Simulation summary

When MgSnSe$_{2}$ in Pnma, No. 62 is calculated with r2SCAN+rVV10, the calculated density is 4.64 g/cm^3, the energy above the lowest-energy combination of other phases is 57 meV/atom and the crystal binding energy relative to isolated atoms is 3.57 eV/atom. When In2Ge2O7 in Fd-3m is calculated with DFT-HSE06, the calculated VBM–CBM gap is 3.09 eV. Experiment gives In2Ge2O7 (C2/m) a band gap of 4.43 eV. We ran DFT-r2SCAN on YHf$_{3}$N$_{4}$ in P6$_{3}$/mmc, No. 194 and found that its total magnetic moment per atom is 0.00 μ_B/atom. We ran r2SCAN+rVV10 on NaOH·H$_{2}$O in P$\bar{1}$, No. 2 and found that its formation enthalpy is -1.30 eV/atom. In the lab, NaOH(H2O) (Pbca) shows a formation enthalpy of -732.7 kJ/mol, or -1.266 eV/atom (298 K). When half-Heusler TiRuSb in F$\bar{4}$3m, No. 216 is calculated with DFT-r2SCAN, the calculated VBM–CBM gap is 0.00 eV. When Sr$_{6}$Cr$_{2}$Ge$_{3}$WO$_{18}$ in P$\bar{3}$m1, No. 164 is calculated with DFT-r2SCAN, the total magnetic moment per atom is 0.00 μ_B/atom. When Ca$_{3}$In$_{2}$Te$_{4}$ in P$\bar{3}$m1, No. 164 is calculated with DFT-r2SCAN, the total magnetic moment per atom is 0.00 μ_B/atom. We ran DFT-HSE06 on Mg$_{3}$Sc$_{2}$N$_{4}$ in P$\bar{3}$m1, No. 164 and found that its calculated VBM–CBM gap is 2.44 eV. When Ni$_{5}$Ta$_{11}$O$_{32}$ in Cmmm, No. 65 is calculated with DFT-r2SCAN (remark: the magnetic order is undecided), the total magnetic moment per atom is 0.19 μ_B/atom. We ran DFT-r2SCAN on the (001) face of Ti$_{2}$MnRu$_{3}$Si$_{2}$ in P$\bar{4}$m2, No. 115 and found that its γ$_{surf}$ is 2.27 J/m^2. When interstitial H in MoB in Pnma is calculated with DFT-r2SCAN, the change in total magnetization of the cell upon insertion of one H atom is 0.00 Bohr magnetons. We ran DFT-r2SCAN on the (10$\bar{1}$1) face of Co$_{3}$Ge$_{2}$ in R$\bar{3}$m, No. 166 and found that its WF is 4.68 eV.